Calculated properties

* dried amorphous SiO2, with strained, exposed Si and 1.4 free OH per nm², C atom (bonded to H, N and C; one of 2 alike) of intact adsorbed pyridine, coverage 0.69 per nm²: r²SCAN on r²SCAN+rVV10 geometries (remark: one small patch, and a learned potential made the glass; the surface is metastable, as it has a lower form; less sure, as electrons probably drifted into a level that the hole pulls down) q_Bader(C) with the core hole (hole charge included) -0.67 e, change in adsorbate Bader electron population from the ground state to the core-hole state (overestimates electron transfer) 0.15
* amorphous InGaZnO4, O atom (neighbours Ga at 1.80 Å (which has 4 O), Ga at 1.92 Å (5 O), In at 2.05 Å (6 O); 3.41 Å from the defect) at an O vacancy (charge +2; the missing O was bonded to 2 Ga and 1 Zn; nearest metals Ga at 2.3 Å, Zn at 2.6 Å, Ga at 3.0 Å, Ga at 3.4 Å and Zn at 3.4 Å), 1 eV broadening, energy scale calibrated to ZnO's measured peak: r²SCAN with a full core hole (remark: such values missed their lab check; a learned potential made the glass) onset energy of the oxygen K-edge NEXAFS spectrum at the 0.25 Mb level 532.35 eV, centre of gravity of the oxygen K-edge X-ray absorption spectrum over 528–548 eV 539.05 eV, 1st peak energy in O K-XANES (of 2 peaks) 534.7 eV, O K-edge absorption peak energy (2nd of 2 peaks) 539.3 eV